formula & space group & theory & remark & result \\
\hline
film of ZrMo2(111) (Fd-3m) on tungsten(111) (Im-3m), fit 4 & - & r2SCAN+rVV10 & - & work of separation 5.29 J/m^2; smallest cross-interface atomic separation 2.45 Å; contact potential across the interface 0.639 eV \\
tantalum triselenide (10-1) (P2_1/m)/magnesium germanium arsenide (100) (I-42d) contact & - & r2SCAN+rVV10 with HSE06 band edges & this method failed a lab check: a barrier's change between two metals on one substrate & φBn 0.789 eV; φBp 0.724 eV \\
tetragonal ZrNbGa6 & P4/mmm & r2SCAN+rVV10 & - & work of adhesion to the MgO(001) surface from r2SCAN with the rVV10 van der Waals correction 0.71 J/m^2; interface energy γ_int on MgO(001) from r²SCAN+rVV10 2.18 J/m^2; adhesion-to-cohesion ratio for contact with MgO(001) at the r²SCAN-rVV10 level 0.22 \\
orthorhombic BaCuScTe3 & Cmcm & r2SCAN & - & cell volume per atom 29.6 Å^3/atom \\